First-principles data

We ran DFT-r2SCAN on GdBr₂I in #63 and found that its ΔEf is -2.1 eV atom⁻¹.
When the molybdenum hafnium sulfide MoHf₂S₆ in #148 is calculated with rVV10, the ΔEf is -1.3 eV atom⁻¹.
When Ti3Se2S4 in C2/m is calculated with vdW-DF3-opt2, the ΔEf is -1.4 eV atom⁻¹.
When Cs₂HfF₆ (cesium hexafluorohafnate) in #164 is calculated with DFT-PBEsol, the ΔEf is -3.4 eV atom⁻¹.
When Sn₂Se₃ (tin sesquiselenide) in #166 is calculated with rVV10, the ΔEf is -0.4 eV atom⁻¹.
We ran DFT-PBEsol on AlB₂P₂As in #44 and found that its ΔEf is -0.2 eV atom⁻¹.
We ran DFT-PBEsol on Pd2PtTe6 in R-3 and found that its ΔEf is -0.4 eV atom⁻¹.
We ran AM05 on LaPtGe₂Al in #107 and found that its ΔEf is -0.8 eV atom⁻¹.
We ran DFT (LDA) on Ba4SbTe2Cl in I4/mmm and found that its ΔEf is -1.7 eV atom⁻¹.
When the Al-Y-Pd compound AlYPd₂ in #123 is calculated with DFT-PBEsol, the ΔEf is -0.8 eV atom⁻¹.
When ordered HfPtGe₀.₅Sn₀.₅ in #160 is calculated with DFT-PBEsol, the ΔEf is -1.0 eV atom⁻¹.
We ran DFT (LDA) on CaZrO₃ (calcium zirconate) in #148 (remark: doubtful: it includes the strain energy of another functional's geometry) and found that its ΔEf is -3.7 eV atom⁻¹. Experimentally, CaZrO3 (Pnma) has a formation enthalpy of -1765.2 kJ/mol (298 K).